Crystal  System  Theory  Remark  D(0 K) [eV]
neutral loss of SbH2 from rearranged gaseous SbH2Br⁺ yielding Br⁺  -  ωB97M-V//ωB97X-D3(BJ)  not checked against measurements  5.22
the gas-phase dissociation MoCp2Me2⁻ → MoCp2Me + CH3⁻  -  ωB97M-V//ωB97X-D3(BJ)  not checked against measurements  1.91
reaction HN3⁺(g) → N2H(g) + N⁺(g)  parent molecule: hydrazoic acid  ωB97M-V//ωB97X-D3(BJ)  not checked against measurements  8.30
gas-phase dissociation AlH(SiMe3)⁺ → Al(SiMe3) + H⁺  -  ωB97M-V//ωB97X-D3(BJ)  not checked against measurements  9.80
gas-phase dissociation InH(NMe2)2⁻ → In(NMe2)2⁻ + H  -  ωB97M-V//ωB97X-D3(BJ)  not checked against measurements  1.54
gas-phase dissociation GaMe2(OEt)⁺ → GaMe2⁺ + OEt  -  ωB97M-V//ωB97X-D3(BJ)  not checked against measurements; a structure keeps a stray imaginary mode  1.23
reaction ZrFCl2⁺(g) → ZrFCl(g) + Cl⁺(g)  -  ωB97M-V//ωB97X-D3(BJ)  not checked against measurements  10.43
gas-phase dissociation ScCp2⁺ → ScCp⁺ + Cp  -  ωB97M-V//ωB97X-D3(BJ)  not checked against measurements  4.70
gas-phase unimolecular decomposition of the GaCl2(PH3) cation to the GaCl2 cation and neutral PH3  -  ωB97M-V//ωB97X-D3(BJ)  not checked against measurements  1.81
the gas-phase dissociation NiF(dmamp)⁻ → NiF + dmamp⁻  dmamp: 1-dimethylamino-2-methyl-2-propoxo  ωB97M-V//ωB97X-D3(BJ)  not checked against measurements  3.44
gas-phase dissociation Ti(NMe2)(OH)3⁺ → Ti(OH)3⁺ + NMe2  -  ωB97M-V//ωB97X-D3(BJ)  not checked against measurements  2.83
unimolecular decomposition SnFBr3⁻ → Br⁻ + SnFBr2 in vacuum  -  ωB97M-V//ωB97X-D3(BJ)  not checked against measurements  2.30
unimolecular decomposition of the free HfCl3(O2CH) cation to Cl + HfCl2(O2CH)⁺  -  ωB97M-V//ωB97X-D3(BJ)  not checked against measurements  1.24
the gas-phase dissociation Si(vinyl)F2⁻ → Si(vinyl)F + F⁻  -  ωB97M-V//ωB97X-D3(BJ)  not checked against measurements  3.42
dissociation of W(CO)3(NH3)⁺ into W(CO)3 and NH3⁺ in the gas phase  -  ωB97M-V//ωB97X-D3(BJ)  not checked against measurements; far from the other functionals  4.78
the gas-phase dissociation BaH2⁻ → BaH⁻ + H  -  ωB97M-V//ωB97X-D3(BJ)  not checked against measurements  2.27
reaction C2HCl3⁺(g) → CCl2CCl(g) + H⁺(g)  parent molecule: trichloroethylene  ωB97M-V//ωB97X-D3(BJ)  not checked against measurements  8.98
unimolecular decomposition of the free SbCl2I cation to Cl + SbClI⁺  -  ωB97M-V//ωB97X-D3(BJ)  not checked against measurements  1.79
dissociation of B(AsH3)⁺ into B and AsH3⁺ in the gas phase  -  ωB97M-V//ωB97X-D3(BJ)  not checked against measurements  3.27
gas-phase dissociation Co(OAc)2⁻ (rearranged) → Co(OAc) + OAc⁻  -  ωB97M-V//ωB97X-D3(BJ)  not checked against measurements  2.69
gas-phase dissociation AlMeBr2⁺ → AlBr2 + CH3⁺  -  ωB97M-V//ωB97X-D3(BJ)  not checked against measurements  3.31
gas-phase unimolecular decomposition of the Rh(CO)(PH3) cation to the Rh(CO) cation and neutral PH3  -  ωB97M-V//ωB97X-D3(BJ)  not checked against measurements; a ground state's spin is unsure  1.94
gas-phase dissociation SnH3Et⁻ → SnH2Et + H⁻  -  ωB97M-V//ωB97X-D3(BJ)  not checked against measurements; the ion is at best metastable  1.85
the gas-phase dissociation AlCl2(SH)⁺ → AlCl2 + SH⁺  -  ωB97M-V//ωB97X-D3(BJ)  not checked against measurements  4.34